DFT results

compound  space group  case  theory  remark  result  lab value
BaCuO2 (barium cuprate)  C2  -  HSE06+D3  -  theoretical minimum direct energy gap 2.53 eV; volumetric mass density 5.52 g/cm3; formation energy with respect to competing phases 300 meV atom⁻¹  -
Li2Si2O5·10H2O  Aea2  -  HSE06  -  theoretical minimum direct energy gap 7.11 eV  -
Ba3Sm4O9  R-3c  -  r²SCANh  4f levels left out  theoretical minimum direct energy gap 5.04 eV; theoretical E_g^SOC 4.94 eV  -
Rb2NaMoO3F3  R3m  nonmagnetic calculation  HSE06  -  theoretical minimum direct energy gap 5.52 eV; volumetric mass density 4.11 g/cm3  -
MgAl2Sb2Se4  P-3m1  -  HSE06  -  theoretical minimum direct energy gap 0.94 eV  -
Cd2Sb2O7 (cadmium pyroantimonate)  P3121  -  HSE06  -  theoretical minimum direct energy gap 2.66 eV; theoretical E_g^SOC 2.63 eV  -
In2Sn2S5  Cmc21  -  r²SCAN+rVV10  -  theoretical minimum direct energy gap 0.83 eV  -
Ca4NiO5  C2/m  -  r²SCAN+U  -  theoretical minimum direct energy gap 3.83 eV  -
MnCuP  R-3m  -  HSE06  -  theoretical minimum direct energy gap 1.40 eV  -
Ti2TcO6  P2/m  -  r2SCAN  -  theoretical minimum direct energy gap 1.11 eV  -
α-dibismuth trimolybdenum dodecaoxide  -  -  HSE06  -  theoretical minimum direct energy gap 3.56 eV  band gap 2.88 eV
GdRuO4  Pca21  -  HSE06  -  theoretical minimum direct energy gap 2.10 eV; theoretical E_g^SOC 1.96 eV  -
Ba6Bi2O11  P1  -  HSE06  -  theoretical minimum direct energy gap 3.31 eV  -
Ag2AlO(BO3)  P21  -  r2SCAN  -  theoretical minimum direct energy gap 1.82 eV  -
Ca3Ga3As4  P21/m  -  r2SCAN  -  theoretical minimum direct energy gap 0.37 eV  -
HoCdMnScO6  F-43m  -  r²SCAN+U  4f levels left out  theoretical minimum direct energy gap 1.22 eV  -
MgBe6C2N2  P-4m2  -  HSE06  -  theoretical minimum direct energy gap 2.90 eV  -
BaSrIn2Se5  Cmcm  -  r2SCAN  -  theoretical minimum direct energy gap 1.25 eV  -
Li2MnSiO4(O2)  P21/m  -  HSE06  -  theoretical minimum direct energy gap 2.67 eV; volumetric mass density 3.45 g/cm3  -
Ga2TeS  P63mc  -  r²SCAN+rVV10  -  theoretical minimum direct energy gap 1.03 eV  -
NbSeO4F  Pmm2  -  r²SCAN+rVV10  -  theoretical minimum direct energy gap 1.87 eV  -
CaPbO3 (calcium metaplumbate)  R3c  -  r²SCAN+rVV10  -  theoretical minimum direct energy gap 1.39 eV  -
VTe4  P4/mcc  -  HSE06  -  theoretical minimum direct energy gap 0.64 eV  -
Mg3FeInN4  Cc  -  r2SCAN  -  theoretical minimum direct energy gap 1.04 eV  -